Computed values

Within transition-state theory on rev-vdW-DF2//r²SCAN+rVV10, the reaction Mo(CO)5* + H2 → Mo(CO)4(H2)* + CO on Si(100)-(2×1), with one H on each dimer atom, carrying the product of Mo(CO)6 → Mo(CO)5* + CO (1.18 nm² periodic slab, gas held at 10 Pa) (remark: not checked against measurements; a lower path may exist; the ligand could probably leave far faster unaided) is found to have a log10 of the site-normalized net reaction rate in s⁻¹ at 150 °C, with competing channels neglected of -13.4, a log10 of the site-normalized net reaction rate in s⁻¹ at 250 °C, with competing channels neglected of -9.9, a log10 of the site-normalized net reaction rate in s⁻¹ at 350 °C, with competing channels neglected of -7.5 and a log10 of the site-normalized net reaction rate in s⁻¹ at 450 °C, with competing channels neglected of -5.7.

Within transition-state theory on rev-vdW-DF2//r²SCAN+rVV10, the reaction O-H* + SiHCl3 → O-SiHCl2* + HCl on methylated amorphous SiO2 with 2.8 Si-CH3/nm² and 1.4 OH/nm² (model of SiOCH) (1.45 nm² periodic slab, gas held at 10 Pa) (remark: this method missed its lab check on sticking probabilities; a higher saddle may lie on the way; one patch of a glass that a learned potential made; the slab may have a lower form) is found to have a log10 of the site-normalized net reaction rate in s⁻¹ at 150 °C, with competing channels neglected of -6.5, a log10 of the site-normalized net reaction rate in s⁻¹ at 250 °C, with competing channels neglected of -5.4, a log10 of the site-normalized net reaction rate in s⁻¹ at 350 °C, with competing channels neglected of -4.6 and a log10 of the site-normalized net reaction rate in s⁻¹ at 450 °C, with competing channels neglected of -4.0.

Within transition-state theory on r²SCAN+rVV10, the reaction Mo(cht)(CO)3 → C10H7MoO3* + H* (by C-H scission, on the surface's metal atoms; Mo(cht)(CO)3 = tricarbonyl(cycloheptatriene)molybdenum) at a full inhibitor layer of butanal (bound by butanal → C4H7O* + ½ H2; 5.6 per nm²) on clean TiN(100) surface (1.78 nm² periodic slab, gas held at 10 Pa) (remark: not checked against measurements; a higher saddle may lie on the way; a product has no bond to the surface, and might desorb; its electronic state is in doubt; with estimated vibrations) is found to have a log10 of the site-normalized net reaction rate in s⁻¹ at 150 °C, with competing channels neglected of -43.5, a log10 of the site-normalized net reaction rate in s⁻¹ at 250 °C, with competing channels neglected of -35.8 and a log10 of the site-normalized net reaction rate in s⁻¹ at 350 °C, with competing channels neglected of -30.6.

Within transition-state theory on rev-vdW-DF2//r²SCAN+rVV10, the reaction O-H* + Ru(acac)2(CO)2 → O-Ru(acac)(CO)2* + Hacac (Ru(acac)2(CO)2 = bis(acetylacetonato)dicarbonylruthenium) on model native oxide of Mo: a-MoO3, 4.1 OH nm⁻² (1.46 nm² periodic slab, gas held at 10 Pa) (remark: this method missed its lab check on sticking probabilities; an upper limit; from a constrained structure, not a true saddle; one patch of a glass that a learned potential made; with estimated vibrations) is found to have a log10 of the site-normalized net reaction rate in s⁻¹ at 150 °C, with competing channels neglected of -2.5, a log10 of the site-normalized net reaction rate in s⁻¹ at 250 °C, with competing channels neglected of -3.0, a log10 of the site-normalized net reaction rate in s⁻¹ at 350 °C, with competing channels neglected of -3.2 and a log10 of the site-normalized net reaction rate in s⁻¹ at 450 °C, with competing channels neglected of -3.4.

The reaction Ru(tmm)(CO)3 → C7H5O3Ru* + H* (by C-H scission; Ru(tmm)(CO)3 = tricarbonyl(trimethylenemethane)ruthenium) at a full inhibitor layer of pivalic acid (bound by tBuCOOH → C5H9O2* + ½ H2; 3.8 per nm²), less one molecule per cell, on clean Ru(0001) surface (1.57 nm² periodic slab, gas held at 10 Pa) was studied in transition-state theory on optB88-vdW//r²SCAN+rVV10 (remark: not checked against measurements; assumes that the H is carried off; from a constrained structure, not a true saddle; the inhibitors move aside, over an unknown barrier; the top may be a constrained point on the way into the layer; with estimated vibrations), where its log10 of the site-normalized net reaction rate in s⁻¹ at 150 °C, with competing channels neglected equals -1.4, its log10 of the site-normalized net reaction rate in s⁻¹ at 250 °C, with competing channels neglected equals -1.5 and its log10 of the site-normalized net reaction rate in s⁻¹ at 350 °C, with competing channels neglected equals -1.5.

The reaction C2H3O2* → CH3* + CO2 at a full inhibitor layer of acetic acid (bound by AcOH → C2H3O2* + ½ H2; 6.7 per nm²) on bare Cu(111) (1.48 nm² cell) was studied in transition-state theory on r²SCAN+rVV10 (remark: this method missed its lab check on layers' densities and losses; a surface atom is also pulled from its site; faster ways of decomposing weren't searched; with estimated vibrations), where its log10 of the site-normalized net reaction rate in s⁻¹ at 150 °C, with competing channels neglected equals -18.3, its log10 of the site-normalized net reaction rate in s⁻¹ at 250 °C, with competing channels neglected equals -12.3, its log10 of the site-normalized net reaction rate in s⁻¹ at 350 °C, with competing channels neglected equals -8.2 and its log10 of the site-normalized net reaction rate in s⁻¹ at 450 °C, with competing channels neglected equals -5.2.

The reaction O-H* + HfCl4 → O-HfCl3* + HCl at a full inhibitor layer of 3-hexyne (bound by hexyne + H* → C6H11*; 2.7 per nm²) on non-crystalline TiO2 with 4.1 surface OH groups per square nanometer (1.46 nm² periodic slab, gas held at 10 Pa) was studied in transition-state theory on HSE06-D3(BJ)//r²SCAN+rVV10 (remark: not checked against measurements; a higher saddle may lie on the way; an unconfirmed saddle; one patch of a glass that a learned potential made; the rate leaves out the wait in a deeper state, so may be far too fast; the separated products may be too high; with estimated vibrations), where its log10 of the site-normalized net reaction rate in s⁻¹ at 150 °C, with competing channels neglected equals -0.6, its log10 of the site-normalized net reaction rate in s⁻¹ at 250 °C, with competing channels neglected equals 2.5 and its log10 of the site-normalized net reaction rate in s⁻¹ at 350 °C, with competing channels neglected equals 4.0.

The reaction [CH3S]* + Hf(NMe2)4 → NMe2* + [CH3S]Hf(NMe2)3 (Hf(NMe2)4 = tetrakis(dimethylamido)hafnium) at a full inhibitor layer of methanethiol (bound by MeSH + OH* → CH3S* + H2O; 3.3 per nm²), less one molecule per cell, on amorphous HfO2 with 6.7 OH per nm² (1.19 nm² cell, gas at 10 Pa) was studied in transition-state theory on HSE06-D3(BJ)//r²SCAN+rVV10 (remark: not checked against measurements; from a constrained structure, not a true saddle; in the adsorbed product the ligand only bridges to the surface; one patch of a glass that a learned potential made; the products lie above the transition state; with estimated vibrations), where its log10 of the site-normalized net reaction rate in s⁻¹ at 150 °C, with competing channels neglected equals -1.5, its log10 of the site-normalized net reaction rate in s⁻¹ at 250 °C, with competing channels neglected equals 0.5 and its log10 of the site-normalized net reaction rate in s⁻¹ at 350 °C, with competing channels neglected equals 0.8.

The reaction HfCl4 → HfCl3* + Cl* at a full inhibitor layer of trimethoxy(propyl)silane (bound by Si(nPr)(OMe)3 → SiC6H15O3* + ½ H2; 1.8 per nm²) on clean Pt(111) surface (1.67 nm² periodic slab, gas held at 10 Pa) was studied in transition-state theory on r²SCAN+rVV10 (remark: not checked against measurements; from a constrained structure, not a true saddle; the product can fall back, so it assumes a further step that takes 1 s; the top may be a constrained point on the way into the layer; with estimated vibrations), where its log10 of the site-normalized net reaction rate in s⁻¹ at 150 °C, with competing channels neglected equals -0.7, its log10 of the site-normalized net reaction rate in s⁻¹ at 250 °C, with competing channels neglected equals -0.8 and its log10 of the site-normalized net reaction rate in s⁻¹ at 350 °C, with competing channels neglected equals -2.3.

Within transition-state theory on r²SCAN+rVV10, the reaction Mo(NtBu)2(NMe2)2 → Mo(NtBu)2(NMe2)* + NMe2* (Mo(NtBu)2(NMe2)2 = bis(tert-butylimido)bis(dimethylamido)molybdenum) at a full inhibitor layer of trimethoxy(propyl)silane (bound by Si(nPr)(OMe)3 → SiC5H13O2* + CH2O* + ½ H2; 2.0 per nm²), less one molecule per cell, on clean Mo(110) surface (1.54 nm² periodic slab, gas held at 10 Pa) (remark: not checked against measurements; from a constrained structure, not a true saddle; the inhibitors move aside, over an unknown barrier; the top may be a constrained point on the way into the layer; with estimated vibrations) is found to have a log10 of the site-normalized net reaction rate in s⁻¹ at 150 °C, with competing channels neglected of -15.5, a log10 of the site-normalized net reaction rate in s⁻¹ at 250 °C, with competing channels neglected of -13.7 and a log10 of the site-normalized net reaction rate in s⁻¹ at 350 °C, with competing channels neglected of -12.5.

Within transition-state theory on r²SCAN+rVV10, the reaction Hf(NMe2)4 → Hf(NMe2)3* + NMe2* (Hf(NMe2)4 = tetrakis(dimethylamido)hafnium) at a full inhibitor layer of aniline (bound by aniline → C6H6N* + ½ H2; 4.3 per nm²) on clean NiAl(110) surface (0.92 nm² periodic slab, gas held at 10 Pa) (remark: not checked against measurements; from a constrained structure, not a true saddle; its electronic state is in doubt; the final products' energy is unknown; the inhibitors move aside, over an unknown barrier; with estimated vibrations) is found to have a log10 of the site-normalized net reaction rate in s⁻¹ at 150 °C, with competing channels neglected of -53.6, a log10 of the site-normalized net reaction rate in s⁻¹ at 250 °C, with competing channels neglected of -44.6 and a log10 of the site-normalized net reaction rate in s⁻¹ at 350 °C, with competing channels neglected of -38.5.

The reaction [CH3O3S]* + Ru(tmm)(CO)3 → [CH3O3S]Ru(tmm)(CO)2* + CO (Ru(tmm)(CO)3 = tricarbonyl(trimethylenemethane)ruthenium) at a full inhibitor layer of methanesulfonic acid (bound by MeSO3H + NH2* → CH3SO3* + NH3; 3.4 per nm²) on amorphous Si3N4 with 4.3 NH2 and 4.3 NH per nm² (1.16 nm² cell, gas at 10 Pa) was studied in transition-state theory on optB88-vdW//r²SCAN+rVV10 (remark: not checked against measurements; an unconfirmed saddle; its edge-sharing tetrahedra may be unusually reactive; one patch of a glass that a learned potential made; the slab has a lower form; with estimated vibrations), where its log10 of the site-normalized net reaction rate in s⁻¹ at 150 °C, with competing channels neglected equals -13.8, its log10 of the site-normalized net reaction rate in s⁻¹ at 250 °C, with competing channels neglected equals -11.2 and its log10 of the site-normalized net reaction rate in s⁻¹ at 350 °C, with competing channels neglected equals -9.4.